Simulation summary

formula; symmetry; system; method; remark; theoretical band-gap energy [eV]; experimental value
Zr2Cu2SiGeAs2; P-4m2; -; HSE06 hybrid DFT; -; 0.00; -
TiAl; R-3m; -; DFT (PBEsol); -; 0.00; TiAl (phase not stated): band gap = 0 eV (metallic, no gap)
Au2SnSb(11-20) surface; No. 166; 8.1 Å thick; r2SCAN+SOC; -; 0.00; -
Sr2As(100) surface; No. 139; 4.8 Å thick; PBEsol+D3(BJ); -; 0.00; -
V11Ru; Immm; -; HSE06 hybrid DFT; -; 0.00; -
IrAg2Zn8; No. 71; -; HSE06 hybrid DFT; -; 0.00; -
ordered BaSn0.75Ge0.25O3; No. 1; -; r2SCANh; -; 3.75; -
Mg4In2N(110) surface; No. 141; 7.7 Å thick; HISS; -; 0.00; -
Mg2Sc2Cu(110) surface; No. 139; 6.9 Å thick; HSE06 hybrid DFT; -; 0.00; -
SrAu2Cu(10-10) surface; No. 166; 3.8 Å thick; DFT (PBEsol); -; 0.00; -
ordered Mg0.4Cd0.2Zn0.4Se(100) surface; No. 119; 8.2 Å thick; HISS; -; 3.21; -
RuNiCuAl2(110) surface; No. 107; 4.2 Å thick; HISS; -; 0.00; -
Ag2MnSnBr6; R-3; -; DD-r2SCANH; -; 3.57; -
K2CuO2; -; slab model of the (110) surface, thickness ≈ 11 Å, indices referred to the ordered cell; HSE06 hybrid DFT; doubtful; 1.66; -
Sr2Ag; I4/mcm; (101) surface, 15.8 Å film; HSE12s; -; 0.00; -
RhPt2Sn4(10-11) surface; No. 166; 3.6 Å thick; DFT (PBEsol); -; 0.00; -
Mn12Ge2SnSi; Fm-3; -; r2SCAN meta-GGA; -; 0.00; -
CoSn2; -; (100) film, about 13 Å thick, with Sc for the outermost Sn; HSE12s; -; 0.00; -
Cu2HgSiSeTe3(010) surface; No. 8; 12.8 Å thick; r2SCAN meta-GGA; doubtful: the cells may differ in a second way, such as a distortion that only some of them made, so their differences needn't come from the stated change; 0.60; -
K2LiAlP2; No. 72; -; HSE06 hybrid DFT; -; 2.72; -
Li2ZnGeO4 (lithium zinc germanate); No. 31; -; HSE06 hybrid DFT; -; 5.03; -
TlO3Cl; No. 160; -; HSEsol; -; 5.55; -
TiNb5Ge2; No. 38; -; r2SCAN meta-GGA; -; 0.00; -
ordered W0.5Mo0.5Pt2; No. 123; -; r2SCAN+SOC; -; 0.00; -